Simulation summary

formula & space group & method & onset energy of fast electron-initiated impact ionization (G0W0) [eV] & G0W0 onset of fast hole-initiated impact ionisation [eV] & G_0W_0 lifetime τe at E − E_CBM = 15 eV [fs] & one-shot GW band gap adopted for the impact-ionization rate calculation [eV] \\
\hline
triclinic Na2Se2O7 & P-1, #2 & G0W0 from r2SCAN & 13.4 & 10.6 & 5.37 & 7.10 \\